Simulation summary

r2SCAN+rVV10 shifted to the HSE06 gap gives C8H18Cl2Cu2S2 in P21/c a refractive index at 589 nm (perpendicular to the bc plane) of 1.82, a refractive index at 589 nm (along b) of 1.84 and a refractive index at 589 nm (along c) of 1.84.

r2SCAN shifted to the HSE06 gap+SOC gives Cs1 N2 Pa1 in R-3m, rhombohedral a refractive index at 589 nm (across c) of 2.70 and a refractive index at 589 nm (along c) of 2.42.

r2SCAN shifted to the HSE06 gap gives O11 P2 W2 in Pnnm, orthorhombic a refractive index at 589 nm (along a) of 2.02, a refractive index at 589 nm (along b) of 2.07 and a refractive index at 589 nm (along c) of 1.96.

r2SCAN shifted to the HSE06 gap gives Bi1 P6 Y5 in C2/m, monoclinic a refractive index at 589 nm (perpendicular to the ab plane) of 4.53, a refractive index at 589 nm (along b) of 4.50 and a refractive index at 589 nm (along a) of 4.54.

r2SCAN shifted to the HSE06 gap gives Lu2 Mo4 O15 in P2$_{1}$/c, monoclinic a refractive index at 589 nm (at 45° from c) of 2.01, a refractive index at 589 nm (along b) of 2.08 and a refractive index at 589 nm (at 30° from a) of 2.08.

r2SCAN shifted to the HSE06 gap gives N6 Pu1 Sr3 Th2 in C2/m, monoclinic a refractive index at 589 nm (at 51° from c) of 2.63, a refractive index at 589 nm (at 32° from a) of 2.77 and a refractive index at 589 nm (along b) of 3.03.

r2SCAN+U shifted to the HSE06 gap gives Rb2TlV2F7 in I4/mmm a refractive index at 589 nm (across c) of 1.65 and a refractive index at 589 nm (along c) of 1.64.

r2SCAN+rVV10 shifted to the HSE06 gap gives C$_{8}$H$_{11}$Cl$_{2}$CuN$_{2}$ in P-1, triclinic a refractive index at 589 nm (at 44° from a) of 1.64, a refractive index at 589 nm (at 10° from b) of 1.91 and a refractive index at 589 nm (at 49° from c) of 1.96.

r2SCAN+rVV10 shifted to the HSE06 gap predicts that Bi1 Cu2 Rb4 Sb1 in Amm2, orthorhombic has a refractive index at 589 nm (along a) of 3.58, a refractive index at 589 nm (along b) of 2.96 and a refractive index at 589 nm (along c) of 3.59.

r2SCAN shifted to the HSE06 gap predicts that ilmenite cadmium titanate in R-3, rhombohedral has a refractive index at 589 nm (across c) of 2.28 and a refractive index at 589 nm (along c) of 2.17.

r2SCAN shifted to the HSE06 gap predicts that Cu1 K3 O3 in P-1, triclinic has a refractive index at 589 nm (at 41° from a) of 1.68, a refractive index at 589 nm (nearly perpendicular to the ab plane) of 2.05 and a refractive index at 589 nm (at 41° from b) of 2.47.

r2SCAN shifted to the HSE06 gap+SOC predicts that Cs2Pb2Te2Se in C2/m has a refractive index at 589 nm (perpendicular to the bc plane) of 2.78, a refractive index at 589 nm (along c) of 3.03 and a refractive index at 589 nm (along b) of 3.66.